Calculated properties

[DD-PBE0 on HSE06 geometries] polar orthorhombic hafnium oxide (Pca2_1), N_O–Ta_Hf pair, charge +1, spin 1/2, on the O site with 3 Hf at a mean 2.10 Å, about C1 symmetry, nucleus: Hf with 6 O at 2.03 to 2.24 Å and 1 N at 2.26 Å, 2.26 Å from the atom with the most spin (remark: hardly checked against measurements for such a metal; the electron may be partly the host's own; the isotropic part lacks core polarization): isotropic hyperfine coupling constant of ¹⁷⁷Hf = -17.1 MHz, ¹⁷⁷Hf anisotropic hyperfine parameter b (A∥ = a + 2b) = -0.37 MHz